Simulation summary

Formula & Space group & System & Method & Density of states within about 0.4 eV of the Fermi level [states/eV per atom] & Energy relative to the unstrained cell [meV/atom] & Mean in-plane stress, positive in tension [GPa] \\
\hline
Mg2Hf2SbAs & Cmcm & +1% biaxial strain in the (001) plane & r2SCAN+D3(BJ)-ATM & 0.397 & 2.785 & 2.029 \\